DFT results

We ran r2SCAN on PtSr3O4 in #139 (on the lattice of Ba3PtO4) and found that its calculated bandgap energy is 2.13 eV.